First-principles data

FeCd3In8Sn4As16 (space group I-4m2)
functional: r2SCAN+rVV10
calculated band gap: 0.1 eV

(112) Al3TaZr4 surface (space group I4/mcm)
functional: PBEsol
surface energy: 2.1 J/m2

TiAs2-type HfSb2
functional: r2SCAN
surface energy of the lowest termination of the easiest face: 0.44 J/m²
work function of the lowest termination of the easiest face: 4.78 eV

filled skutterudite Ru4CaAs12
functional: r2SCAN
remark: another defect is cheaper
energy of the cheapest swap of two unlike atoms: 2.81 eV

(100) Zn2Eu2As3 surface (space group C2/m)
functional: r2SCAN+rVV10
work function: 4.2 eV

(010) ZnCu2SiTeSe3 surface (space group P1)
functional: r2SCAN
surface energy: 0.4 J/m2

Sc6Cu2O (space group P21/c), (10-3) surface
functional: r2SCAN
work function: 3.6 eV

Sn4Cd4Ca3 (space group Immm)
functional: r2SCAN+rVV10
formation energy: -0.5 eV/atom

(001) WTaB2 surface (space group Amm2)
functional: r2SCAN
surface energy: 3.0 J/m2

(100) Al4Ag8Pr surface (space group I4/mmm)
functional: r2SCAN
adsorption energy of whole H2 in r2SCAN: -0.15 eV

anti-ThCr2Si2-type BiEr2O2
functional: r2SCAN
density: 9.82 g/cm³
energy above competing phases: -73 meV/atom
states at Fermi level: 0.11 per eV per atom

Sc6Ba5O14 (space group Cmc2_1), sodium in an interstitial position (Na_i)
functional: the study of a defect (r2SCAN, against HSE06's band edges)
defect's formation energy in mid-gap, under the growth that favours it: -0.82 eV
interstitial's formation energy in mid-gap, from its element: -0.82 eV

TiCrLiO4 (space group Imma)
functional: r2SCAN+U
net magnetic moment: 0.0 μB/atom

Mg5Li7 (space group C2/m)
functional: r2SCAN+rVV10
shear modulus: 14 GPa
Young's modulus: 36 GPa

B2 IrY (space group Pm-3m)
functional: r2SCAN
bulk modulus: 137 GPa

Ta2Zn2O7 (space group C2/m)
functional: r2SCAN+rVV10
density: 6.88 g/cm³
energy above competing phases: 124 meV/atom
cohesive energy: 6.14 eV/atom